DFT results

When Ge on C's site next to N on C's site in C [Fd-3m] (charge 0, spin 1/2, about Cs symmetry, nucleus: C with 4 C at 1.53 to 1.55 Å, 2.34 Å from the atom with the most spin, mean of 2 alike) is calculated with r2SCAN on HSE06 geometries (remark: in a test radical the isotropic part was over 25% off the all-electron value), the A<sub>iso</sub>(¹³C) is 43.4 MHz and the dipolar part of the ¹³C hyperfine interaction, (A∥ − A<sub>iso</sub>)/2 is 3.43 MHz.
When a B–C defect pair (B<sub>Si</sub>–C<sub>Si</sub>) in 3C-SiC (3C polytype, charge 0, spin 1/2, about Cs symmetry, nucleus: C with 1 C at 1.57 Å and 2 Si at 1.91 Å, with the most spin) is calculated with HSE06, the A<sub>iso</sub>(¹³C) is 98.9 MHz, the dipolar part of the ¹³C hyperfine interaction, (A∥ − A<sub>iso</sub>)/2 is 60.7 MHz, the spin density integrated over the atom's Voronoi cell is 0.667 electrons, the N<sub>s</sub>↑ − N<sub>s</sub>↓ in the atom's PAW sphere is 0.026 electrons and the p contribution to the site's PAW-sphere spin magnetisation is 0.341 electrons.